Simulation summary

MgSiO3 post-perovskite (Cmcm, No. 63), Be atom occupying a Mg lattice site, 1 out of 6 | r²SCAN-L | substitutional energy 1.1 eV
orthorhombic VAlFe2 (F222, No. 22) | PBEsol (remark: doubtful) | atomic volume 12 Å3/atom
cubic TiNiCuAl (110) (F-43m, No. 216), 6.2 Å slab | HSE06 (remark: doubtful: it includes the strain energy of another functional's geometry) | surface energy per unit area 2.0 J m⁻²
orthorhombic Rh5Sn (Cmmm, No. 65), neutral Rh vacancy defect (site 1 of 3), 36-atom host supercell, Rh-rich regime | HSE06 (remark: doubtful: it includes the strain energy of another functional's geometry) | E_form 1.5 eV
trigonal NaLiTiF6 (P312, No. 149) | SevenNet-0 (machine-learned potential) | transverse acoustic velocity vT in polycrystalline form 2.877 km/s | elastic-constant Debye temperature TD 416.9 K
monoclinic HfTiMo2N2 (Pm, No. 6) | HISS | density of states N(E) averaged over approximately EF ± 0.4 eV 0.326 states/eV per atom
monoclinic Ti2RhSi2 (100) (C2/m, No. 12), 8.6 Å slab | vdW-DF2 | calculated bandgap energy 0.0 eV
tetragonal MnFe3CoNi (110) (P4mm, No. 99), 6.9 Å slab | HSE06 | density of states N(E) averaged over approximately EF ± 0.2 eV 0.241 states/eV per atom | spin polarization P close to the Fermi level -21.97 % | maximum spin magnetic moment on a single atom 4.009 μ_B
tetragonal CrNi4 (110) (I4/m, No. 87), 7.8 Å slab | optB88-vdW (remark: doubtful: it includes the strain energy of another functional's geometry) | surface energy per unit area 3.1 J m⁻²
Rh3Pt (I4/mmm), neutral Rh vacancy (site 1 of 2), 32-atom cell | PBEsol+DMFT | largest lasting magnetic moment of any d shell in the paramagnetic regime 0.314 μ_B | largest instantaneous d-electron local moment 1.333 μ_B
Sc2Pt3CuSi4 (P-4m2), neutral Si-on-Pt antisite (5-fold site), 40-atom cell, from the pure elements | PBEsol | E_form 2.0 eV
tetragonal Mg3Y2Sc (110) (P4/mmm, No. 123), 7.8 Å slab | mTASK | density of states N(E) averaged over approximately EF ± 0.2 eV 0.922 states/eV per atom
orthorhombic Zr3Ge2SiN8 (Imm2, No. 44), In atom occupying a Zr lattice site (6-fold site), 1 out of 6 | SevenNet-l3i5 (machine-learned potential) | substitutional energy 4.6 eV
trigonal GaAl2As3 (P3m1, No. 156), Ge atom occupying an As lattice site (next to 1 Al and 3 Ga), 1 out of 12 | PBEsol (remark: doubtful) | net spin magnetization integrated over the cell 0.084 μ_B | maximum spin magnetic moment on a single atom 0.007 μ_B
monoclinic Mg3In2SnO8 (Cm, No. 8), neutral Mg vacancy defect (site 1 of 3), cell size N_atoms = 28 | TASK (remark: doubtful) | calculated largest Eg near the Fermi energy 1.819 eV
orthorhombic ordered CdSe0.4Te0.6 (100) (Imm2, No. 44), 9.0 Å slab | r²SCAN | surface energy per unit area 0.3 J m⁻²
monoclinic CoRhAs2 (010) (P2_1/m, No. 11), 5.3 Å slab | PBEsol+DMFT | largest lasting magnetic moment of any d shell in the paramagnetic regime 0.259 μ_B | largest instantaneous d-electron local moment 1.417 μ_B | quasiparticle mass renormalisation 1.308
tetragonal BaLaAgO4 (I4mm, No. 107) | r²SCAN | atomic volume 16 Å3/atom
orthorhombic Hf2MoPtSi2 (010) (Pmn2_1, No. 31), 13.4 Å slab | r²SCAN+rVV10 | surface energy per unit area 3.0 J m⁻²
TiHfTaSe6 (Cm) | rVV10 | atomic volume 24 Å3/atom
Fe2CoPdNi2, film, in (100) orientation,, roughly 11 angstroms thick, using the ordered phase's crystallographic axes | BLYP | work function φ 3.7 eV
wolframite-type MgMoO4, Pd atom occupying a Mg lattice site, 1 out of 4 | WC | calculated HOMO-LUMO gap 0.151 eV
orthorhombic NbVMo3 (001) (Cmcm, No. 63), 4.4 Å slab | PBEsol | work function φ 4.5 eV
tetragonal LaSc5Zn4 (101) (P4/mmm, No. 123), 13.1 Å slab | HSE06 | calculated bandgap energy 0.0 eV